Calculated properties

Formula & Theory & Remark & Result \\
\hline
one W adatom on W(110) with substitutional Pt at x = 0.25 in the first atomic layer & transition-state theory on RPBE with r²SCAN+rVV10's prefactor & not checked against measurements; the added element's arrangement is assumed & per-path rate constant for hopping in the lowest-barrier direction at 25 °C 3.6e-12 s⁻¹; per-path rate constant for hopping in the lowest-barrier direction at 100 °C 2.2e-07 s⁻¹; per-path rate constant for hopping in the lowest-barrier direction at 250 °C 0.063 s⁻¹; per-path rate constant for hopping in the lowest-barrier direction at 400 °C 67 s⁻¹ \\
a single Zn adatom on two layers of pseudomorphic Zn on Cu(111) & transition-state theory on r²SCAN+rVV10 & not checked against measurements; the added element's arrangement is assumed; only a scale, as the barrier is under 3 kT & per-path rate constant for hopping in the lowest-barrier direction at 25 °C 5e+11 s⁻¹; per-path rate constant for hopping in the lowest-barrier direction at 100 °C 5.3e+11 s⁻¹; per-path rate constant for hopping in the lowest-barrier direction at 250 °C 5.7e+11 s⁻¹; per-path rate constant for hopping in the lowest-barrier direction at 400 °C 5.9e+11 s⁻¹ \\
a single Sb adatom on Ru(0001) & transition-state theory on PBEsol with r²SCAN+rVV10's prefactor & the same calculation in r2SCAN+rVV10 missed its lab check on barriers; only a scale, as the barrier is under 3 kT & per-path rate constant for hopping in the lowest-barrier direction at 400 °C 1.2e+11 s⁻¹ \\
one adsorbed W atom on an Mo(100) substrate & transition-state theory on r²SCAN+rVV10 with PBEsol's prefactor & this method missed its lab check on barriers; the slab's magnetism may be an artefact & per-path rate constant for hopping in the lowest-barrier direction at 25 °C 3.4e-26 s⁻¹; per-path rate constant for hopping in the lowest-barrier direction at 100 °C 1.4e-18 s⁻¹; per-path rate constant for hopping in the lowest-barrier direction at 250 °C 6.8e-10 s⁻¹; per-path rate constant for hopping in the lowest-barrier direction at 400 °C 4.4e-05 s⁻¹ \\